At the ωB97M-V//ωB97X-D3(BJ) level, gaseous Ru(vtms)(CO)3 (name: tricarbonyl(vinyltrimethylsilane)ruthenium) shows a contribution of ruthenium 4d atomic orbitals to the molecular orbital holding the excess electron in the rearranged anion of 42 %, a contribution of carbon 2p atomic orbitals to the molecular orbital holding the excess electron in the rearranged anion of 23 %, a contribution of carbon 2s atomic orbitals to the molecular orbital holding the excess electron in the rearranged anion of 13 %, a contribution of oxygen 2p atomic orbitals to the molecular orbital holding the excess electron in the rearranged anion of 9 %, an excess-electron MO character beyond the occupied free-atom AO shells in the rearranged anion of 9 % and an RMS radius of the excess-electron orbital in the rearranged anion of 1.9 Å.